| Compound | Symmetry | Case | Theory | Remark | Result |
|---|---|---|---|---|---|
| a-In–Ga–Zn–O with cation ratio In:Ga:Zn = 3:2:1 | - | O atom (bonded to 3 In; to 4 In without the defect; 3.19 Å from the defect) at interstitial H (charge -1; as H on metal; nearest metals In at 1.8 Å, In at 1.9 Å, Zn at 3.0 Å, In at 3.2 Å and Ga at 3.2 Å) | HSE06 on r²SCAN geometries | such values missed their lab check; a learned potential made the glass; usually not the lowest form at this charge; includes a lasting rearrangement of the glass | electric quadrupole coupling constant C_Q of the O-17 nucleus 4.20 MHz |
| gaseous GeMe3(SMe) | - | name: (methanethiolato)trimethylgermane | binary-encounter-Bethe (BEB) theory on G0W0 levels//ωB97X-D3(BJ) | not checked against measurements | total electron ionization cross section at 70 eV 20.9 Å²; total electron ionization cross section at 100 eV 19.8 Å²; total electron ionization cross section at 200 eV 15.1 Å²; total electron ionization cross section at 500 eV 8.54 Å²; total electron ionization cross section at 1000 eV 5.11 Å² |
| w-ZnO with 2.08% S on the anion sublattice | - | stress-free Zn₄₈O₄₇S supercell, lowest-barrier unconstrained polarization reversal pathway found in 48 f.u. | HSE06 on r²SCAN+rVV10 geometries | not checked against measurements | ΔEsw (switching barrier) 50.9 meV per formula unit |
| a-In-Ga-O (cation ratio In:Ga = 1:1) | - | Ga atom (bonded to 4 O; 3.17 Å from the defect) at an O vacancy (charge +2; the missing O was bonded to 3 Ga; nearest metals Ga at 2.0 Å, Ga at 2.2 Å, Ga at 2.3 Å, Ga at 3.2 Å and In at 3.5 Å) | r²SCAN | such values missed their lab check; a learned potential made the glass; the sign means little, as η is near 1 | ⁷¹Ga quadrupolar coupling constant C_Q -9.9 MHz; η (EFG) 0.97 |
| gas-phase abstraction from SiF₄ by SiCl₃ to form SiF₃ and SiCl₃F | - | - | PW6B95-D3(BJ)//ωB97X-D3(BJ) | - | ΔH_rxn at 298 K 40.8 kJ/mol |
| aluminum-doped Hf₀.₂₅Zr₀.₇₅O₂ in the polar Pca2_1 phase, Al on 12.5% of cation sites with compensating V_O on 3.12% of O sites | - | zero external stress, one Zr₂₁Hf₇Al₄O₆₂ SQS supercell, one domain, index 1 for the long axis and 3 for the polar axis, pointing along P relative to fluorite | DFT-LDA | not checked against measurements; a more distorted form of the stress-free polar phase is lower | piezoelectric modulus e31 -0.50 C m⁻²; piezoelectric modulus e32 -1.35 C m⁻²; piezoelectric modulus e15 0.11 C m⁻²; piezoelectric modulus e24 0.73 C m⁻² |
| uncovered (111) face of iridium | - | O atom (bonded to 3 Ir of the surface) of the adsorbed product of the step OH* → O* + H* (earlier: OH is adsorbed alone), at a coverage of 0.98/nm² | r²SCAN on r²SCAN+rVV10 geometries | the product may have lower forms | ground-state Bader charge of O -0.77 e; q_Bader(O) with the core hole (hole charge included) -0.62 e; screening electrons gained by the adsorbate with the core hole (Bader count, which overstates charge transfer) 0.85 |
| HfSiO4 | I41/amd | Br on O's site, with the pure elements as reservoirs | rev-vdW-DF2 with HSE06 band edges | not converged with the cell's size; not checked against measurements | energy of defect formation with the Fermi level at the gap centre 7.16 eV; thermodynamically stable charge state at EF = E_VBM + Eg/2 1 e |
| 4-atom Sb cluster on the Al(111) surface | - | most stable three-dimensional or standing geometry | r²SCAN+rVV10 | - | shortest Sb-Sb distance in the cluster 2.89 Å; nearest-neighbor distance to a surface Al atom 2.74 Å; Σm_Hirshfeld over the cluster atoms (spin only) 0.0 μ_B; E_adh (vs. isolated cluster at its as-adsorbed geometry, positive if bound) 6.67 eV |
| GaN | - | defect pair of interstitial H and O on the N site (Hᵢ–O_N), net magnetization 0 μB (q = +2), 1 μB (q = +1), metastable geometry for q = +2 | r²SCAN | one charge is never the lowest (negative U); the pair isn't bound at some charges | mass-weighted displacement ΔQ between charge states +2 and +1 3.75 amu^½ Å; largest atomic displacement between the +2 and +1 charge states 0.38 Å |
| LaCl₃(101̄0) | - | reaction La* + 3 Cl* + 3 HBr(g) → La vacancy + LaBr3(g) + 3 HCl(g) at a top La atom (originally bonded to 8 Cl), lateral cell area of 1.96 nm² | ωB97M-V//r²SCAN+rVV10 | r2SCAN+rVV10 missed its lab check on which materials etch | overall reaction energy per atom removed 5.28 eV |
| dissociation of adsorbed Al(C₂H₅)(CH₃) into adsorbed Al(CH₃) and C₂H₅ on the Al-terminated (110) surface of D0₂₃ ZrAl₃ | - | - | harmonic transition-state theory on optB88-vdW//rev-vdW-DF2 | the same calculation in rev-vdW-DF2 missed its lab check on barriers | decadic logarithm of the forward rate coefficient in s⁻¹ at 200 °C 12.5; decadic logarithm of the forward rate coefficient in s⁻¹ at 300 °C 12.5; decadic logarithm of the forward rate coefficient in s⁻¹ at 400 °C 12.4; log10(k_rev/s⁻¹) at 300 °C, per site at unit coverages 10.6 |